First-principles data

Within r2SCAN+rVV10, a regular Si-N bond near the interface of nitrided SiO2 on the polar faces of 4H-SiC (0.3 Å into the amorphous SiO2 from interface 1, the Si face, (0001), of 4H-SiC against nitrided SiO2, total charge 0, reaction: Si-N + NH3 → Si-NH2 + H-N) (remark: one path at one site in one model; more than one step, with one saddle converged; not checked against measurements) is found to have an ETS − EIS of 2.99 eV and an energy of the transition state relative to the final state of 0.82 eV. An O atom (bonded to 1 Ga and 3 Zn; 3.15 Å from the defect) (the lower in coupling of 2 such) at an O vacancy (charge 0; the missing O was bonded to 1 Ga and 3 Zn; nearest metals Zn at 1.4 Å, Zn at 1.8 Å, Zn at 1.8 Å, Ga at 3.2 Å and Zn at 3.2 Å) in amorphous Ga-Zn oxide (Ga:Zn = 1:2) was studied in LAK on r2SCAN geometries (remark: such values missed their lab check; a learned potential made the glass; includes a lasting rearrangement of the glass; the sign means little, as η is near 1), where its C_Q(¹⁷O) equals 2.76 MHz. Within r2SCAN on HSE06 geometries, Si incorporated on the Al sublattice neighboring C incorporated on the O sublattice in alpha-Al2O3 (charge +2, spin 1/2, about C1 symmetry, nucleus: O with 3 Al at 1.88 to 2.00 Å and 1 Si at 1.92 Å, 2.75 Å from the atom with the most spin) is found to have a ¹⁷O quadrupole coupling constant of 3.03 MHz and a N↑ − N↓ in the atom's Voronoi cell of 0.020 electrons. Within HSE06//r2SCAN+rVV10, a single Hf adatom on monolayer WSe2 (remark: the same calculation in r2SCAN+rVV10 missed its lab check on barriers; the adatom is metastable, as it's lower once it enters or rearranges the surface) is found to have an Ed (hopping, easiest direction) of 0.577 eV. the reaction of Nb(NH2)3F2 with NH3 to form Nb(NH2)4F and HF in the gas phase was studied in collision-limit rate theory on r2SCAN-D4//ωB97X-D3(BJ) (remark: the same calculation in ωB97M-V missed its lab check on rates; no saddle was found, and the real rate may be far lower), where its common logarithm of an upper bound on the second-order rate coefficient in cm³ molecule⁻¹ s⁻¹ at 100 °C in the infinite-pressure limit equals -24.6, its common logarithm of an upper bound on the second-order rate coefficient in cm³ molecule⁻¹ s⁻¹ at 200 °C in the infinite-pressure limit equals -21.3, its common logarithm of an upper bound on the second-order rate coefficient in cm³ molecule⁻¹ s⁻¹ at 300 °C in the infinite-pressure limit equals -19.2 and its common logarithm of an upper bound on the second-order rate coefficient in cm³ molecule⁻¹ s⁻¹ at 400 °C in the infinite-pressure limit equals -17.7. Within DFT-r2SCAN, an In atom (bonded to 5 O; 2.74 Å from the defect) at an O vacancy holding two H (charge +2; as one H on metal and a hydroxyl; the missing O was bonded to 3 In; nearest metals In at 2.0 Å, In at 2.1 Å, In at 2.3 Å, Zn at 3.4 Å and In at 3.6 Å) in a-In-Zn-O (cation ratio In:Zn = 5:1) (remark: such values missed their lab check, which had only other elements; a learned potential made the glass) is found to have a ¹¹⁵In quadrupolar coupling constant C_Q of -133 MHz and an asymmetry parameter η of the electric field gradient tensor of 0.65. Within HSE06 ΔSCF on r2SCAN+rVV10 geometries, an N atom (bonded to 2 C and Hf) of intact adsorbed HfCp(NMe2)3 on clean a-InGaZnO4 slab (adsorbate coverage of 0.86 per nm²) (remark: not checked against measurements; one small patch, and a learned potential made the glass) is found to have a N 1s binding-energy shift relative to gas-phase HfCp(NMe2)3 (N bonded to 2 C and Hf), averaged over 3 atoms of this kind of 0.43 eV. Within r2SCAN+rVV10//rev-vdW-DF2, Pt(CH3)(CO)(ads) → Pt(CO)(ads) + CH3(ads) on Pt(111) (remark: this method puts whole depositions too far uphill) is found to have a ΔE of reaction with adsorbates at infinite separation of 0.00 eV. Within DFT-r2SCAN, the V_Ga-H complex near the interface of SiO2 on polar GaN faces (Ga-face GaN(0001)/SiO2, interface no. 1, 3.3 Å on the GaN side) (remark: one site in one model; one charge is only metastable; the defect moves or rebonds away from this site; an unsure charge correction; the same calculation in HSE06 missed its lab check) is found to have a +4/0 CTL relative to the GaN VBM of -0.15 eV. RuCp2 adsorbed on β-Si3N4(0001) with 6.0 Cl and 6.0 NH per nm² (molecular adsorption, coverage 0.67 nm⁻²) was studied in r2SCAN+rVV10, where its slab deformation energy equals 0.00 eV, its deformation energy of the adsorbate equals 0.00 eV, its adsorbate-surface interaction energy relative to the deformed fragments equals -0.42 eV and its nonlocal correlation contribution to the adsorption energy (dispersion) equals -0.35 eV. CH3I adsorbed on Al-terminated Ni2Al3(10-11) was studied in detailed balance with unit sticking on r2SCAN+rVV10//rev-vdW-DF2 (remark: the same calculation in rev-vdW-DF2 missed its lab check on binding energies), where its log10 k_des (s⁻¹) at 200 °C equals 8.2, its log10 k_des (s⁻¹) at 300 °C equals 9.2 and its log10 k_des (s⁻¹) at 400 °C equals 9.9. An O atom (of a hydroxyl; neighbours Zn at 2.08 Å (which has 4 O), Zn at 2.11 Å (4 O), In at 2.13 Å (5 O); H at 0.988 Å; 0.99 Å from the defect) at interstitial H (charge +1; as a hydroxyl; nearest metals Zn at 2.4 Å, Zn at 2.6 Å, Ga at 2.6 Å, In at 2.8 Å and Ga at 2.8 Å) in amorphous InGaZnO_x (In/Ga/Zn molar ratio 1/1/2) was studied in HSE06 ΔSCF on r2SCAN geometries (remark: a learned potential made the glass; without the cell's charged background, about 0.2 eV higher per unit of positive charge), where its ΔBE(O 1s) relative to the O mean in the defect-free film equals 1.66 eV.